ilmenite-type CoMnO3 | PBE | formation energy: -1.4 eV per atom
BaCr2NdO6 (Fm-3m, No. 225) | PBE (remark: 4f moments left out) | magnetic moment: 0.0 μB per atom
Cl6MgRa2 (Fm-3m, No. 225) | r²SCAN0 | magnetic moment: 0.0 μB per atom
K2Mn5Sb4 (P-4m2, No. 115) | r2SCAN | computed least direct gap: 0.85 eV
AgC2FeO6 (R-3, No. 148), compare: mixture | BEEF-vdW | formation energy in BEEF-vdW: -1.144 eV per atom | spread of the formation energy over BEEF-vdW's ensemble: 0.143 eV per atom | spread of the energy above the mixture of its competing phases: 30 meV per atom | share of the ensemble in which it lies below the mixture of its competing phases: 5 %
Al6CeCo2 (P4/mmm, No. 123) | r2SCAN | formation energy: -0.4 eV per atom
NaCaMgPt2 (Imm2) | r2SCAN | volume: 21 Å³ per atom
FeKO8Ti3 (Cm, No. 8) | r²SCAN+U | volume: 12 Å³ per atom
H3LiSr (P-3m1, No. 164) | r2SCAN | formation energy: -0.6 eV per atom
K2ZnSiTe4 (I-42m) | r2SCAN | volume: 32 Å³ per atom
La2O9Ti3 (Cmmm, No. 65) | r2SCAN | formation energy: -3.5 eV per atom
rhombohedral Br3CsGe | r²SCAN+rVV10 | density: 4.24 g/cm³ | energy above competing phases: -28 meV/atom | cohesive energy: 3.10 eV/atom
Li7Cu2Si (Imma) | r2SCAN | density: 2.21 g/cm³ | cohesive energy: 2.41 eV/atom | states at Fermi level: 0.25 per eV per atom
Cl4FeRb2 (I4/mmm, No. 139) | r²SCAN+U | magnetic moment: 0.0 μB per atom
CuLi5O3 (P2/m, No. 10) | r²SCANh | volume: 9 Å³ per atom
ordered Ba0.75Sr0.25O (Pm-3m, No. 221) | r2SCAN | shear modulus: 41 GPa | Young's modulus: 105 GPa
AuI2K (P21/c, No. 14) | r²SCAN+rVV10 | magnetic moment: 0.0 μB per atom
Br2CsFFe (I4/mmm, No. 139), element: Fe | PBEsol+U+V | mean U by linear response: 5.72 eV | mean V to the ligands by linear response: 0.15 eV | d share of the valence-band top by PBEsol+U+V: 11 %
B2F7Na (C2, No. 5) | r2SCAN | formation energy: -3.1 eV per atom
As3Rb2 (Fmmm, No. 69) | HSEsol | volume: 35 Å³ per atom
AsBiKRb (P212121, No. 19) | r²SCAN+rVV10 | shear modulus: 9 GPa | Young's modulus: 22 GPa
Ti6Nb7Mo3Cu2 (P4mm), compare: mixture | PBE against the same mixture | energy in PBE above the mixture of its competing phases: 38 meV per atom
Sr2CaZnSn2 (Pmc21) | HSE06 | computed least direct gap: 0.21 eV | density: 4.64 g/cm³
K2CuP (Cmcm), temperature: 300, doping: 20 | r2SCAN | complexity factor with 10²⁰ holes per cm³ at 300 K: 1.0 | peak power factor with holes at 300 K for 10 fs: 8.9 μW/(cm K²) | peak power factor with holes at 300 K for 10 fs along the best axis: 18.9 μW/(cm K²) | ratio of the best axis's peak power factor with holes at 300 K to the worst axis's at that doping: 106.9